[HSE] tetragonal Ti4NiAg (P4/mmm): electronic DOS in a window of about ±0.4 eV centered on the Fermi energy = 0.501 states/eV per atom
[r2SCAN+SOC] hexagonal WTiC2 (P-6): electronic DOS in a window of about ±0.4 eV centered on the Fermi energy = 0.553 states/eV per atom
[r2SCAN+D3(BJ)] SnPtMo2S8 (P-6m2): electronic DOS in a window of about ±0.4 eV centered on the Fermi energy = 0.238 states/eV per atom
[r2SCAN+SOC] trigonal La3Tl2Ga (P-3m1): electronic DOS in a window of about ±0.4 eV centered on the Fermi energy = 0.735 states/eV per atom